Calculated properties

We ran DFT (r2SCAN) on ZrGe in Pnma and found that its volumetric mass density is 7.234 g/cm^3, its mean distance to the closest neighbouring atom is 2.700 angstrom, its lattice parameter along the a axis is 7.100 angstrom, its lattice constant b is 3.919 angstrom, its lattice constant c is 5.406 angstrom and its mean bond length at the Ge site for 9-fold coordination is 2.796 angstrom. When Ga2In2P3Sb in Cmm2 is calculated with DFT (r2SCAN), the lattice parameter along the a axis is 8.209 angstrom, the lattice constant b is 8.275 angstrom, the lattice constant c is 5.884 angstrom, the volumetric mass density is 4.850 g/cm^3 and the mean distance to the closest neighbouring atom is 2.476 angstrom. When KCuS (potassium copper sulfide) in P-6m2 is calculated with revTPSS, the ΔHf is -0.62 eV atom⁻¹. When ZnCdBr4 in P2221 is calculated with DFT (r2SCAN), the mh* (harmonic average over directions) is 1.088 m_0.